First-principles data

Within RPBE, Zr4CN3 [No. 65] (biaxial ε_∥ = -0.75%, (001) plane) is found to have a DOS near E_F (about ±0.2 eV) of 0.288 states/eV per atom.
GeScInSe4 [No. 119] (uniaxial [001] strain of -3%) was studied in optB88-vdW, where its DOS near E_F (about ±0.2 eV) equals 0.196 states/eV per atom.
Within LDA, Ni4AuCuSn2 [R-3m] (-0.75% uniaxial strain along [11-20]) is found to have a DOS near E_F (about ±0.2 eV) of 0.479 states/eV per atom, an energy relative to the unstrained structure of 0.094 meV/atom and a uniaxial stress (tension positive) of -0.214 GPa.
Ni3PtSi4 [No. 6] (sheared by +6.75% between the [100] and [010] axes) was studied in r²SCAN+rVV10, where its DOS near E_F (about ±0.2 eV) equals 0.288 states/eV per atom.